At the r2SCAN+rVV10 level, vacancy-compensated Lu-doped Pca2₁ Hf0.5Zr0.5O2, Lu on 6.25% of cation sites and vacancies on 1.56% of O sites (stress-free, single Hf15Zr15Lu2O63 special quasirandom structure, collective polarization reversal through the Pbcm intermediate with oxygen crossing the cation planes) (remark: this method missed its lab check; real films switch at far lower fields) shows an intrinsic coercive field from the path's steepest slope (forward) of 17.6 MV/cm and an intrinsic coercive field from the path's steepest slope (backward) of 15.9 MV/cm.